{"formula": "Cs2HgTe2", "sg": "I4/mmm", "xc": "r²SCAN+D3(BJ)", "computed minimum direct energy gap [eV]": 1.992}
{"formula": "Hg2AgAlS4", "sg": "I-42m", "xc": "HSE06", "computed minimum direct energy gap [eV]": 1.602}
{"formula": "PbSi6C7", "sg": "I-4m2", "xc": "GFN1-xTB (tight binding)", "computed minimum direct energy gap [eV]": 1.868}
{"formula": "Sr2ZnO3", "sg": "Pnma", "case": "(100) biaxial strain, ε = +2%", "xc": "PBE0", "computed minimum direct energy gap [eV]": 4.855}
{"formula": "CaGa2As2O7", "sg": "R32", "xc": "PBEsol", "computed minimum direct energy gap [eV]": 3.954}
{"formula": "FrGe2F5", "sg": "I4/mmm", "xc": "HSE06", "computed minimum direct energy gap [eV]": 3.847, "hole eff. mass (directional harmonic avg.) [m0]": 0.554}
{"formula": "B3P2Sb", "sg": "P3m1", "case": "biaxially strained by +1% in the (0001) plane, cell otherwise fixed", "xc": "HSE06", "computed minimum direct energy gap [eV]": 2.248, "strain-induced change in total energy [meV per atom]": 3.078, "avg. in-plane stress (+ = tension) [GPa]": 3.664}
{"formula": "SnSiO4", "sg": "I-4", "case": "-3.6% axial strain along [100] at fixed cross-section", "xc": "PBEsol", "computed minimum direct energy gap [eV]": 3.555}